1. CaPbSn2O6 (P4/mmm): PET-OMat-S (machine-learned potential) volume 13.8 Å³ per atom
2. ordered PbS0.5Se0.5 (P4/mmm), +2.4% equibiaxial strain in (110), other strain components zero: DFT-LDA strain energy Es 14.41 meV/atom, ⟨σ∥⟩ (tension positive) 3.509 GPa
3. Mg3HgSTe3 (Pmm2): DFT (PBEsol) lowest optical phonon frequency at Γ (imaginary shown as negative) 24.22 cm-1
4. Nb2WMoSe8 (Pmm2): r2SCAN+rVV10 (remark: doubtful: it includes the strain energy of another functional's geometry) heat of formation -0.82 eV per atom
5. ordered AlP0.6As0.4 (I-4m2), (110) plane strained biaxially by -0.75%: rSCAN volume 21.2 Å³ per atom
6. HfTiNb2N4 (P2/m), (001) plane strained biaxially by +0.75%: r2SCAN meta-GGA volume 10.7 Å³ per atom
7. MnRhNiSn (F-43m), at 20 GPa: DFT (PBE) calculated bandgap energy 0.00 eV
8. Ba4Co6MoO16 (Fmm2): PBE+U heat of formation -2.06 eV per atom